## Si₂₇C₁₈O₄₅H₅₄ model of porous organosilicate glass (SiCOH) with two methyls for every three silicon atoms, one NH3 molecule, at one cell's bottleneck, centred 2.65 Å from the nearest atom of the undisturbed glass, closest contact N to H 2.60 Å
PBE0-D3(BJ) on r2SCAN+rVV10 geometries results
remark: not checked against measurements; the glass is a bond-switching model
Ea for permeation (highest transition state on the easiest route through the glass vs. the free gas): -0.23 eV
activation energy for diffusion, from the most stable site to the top of the easiest path through the glass: 0.13 eV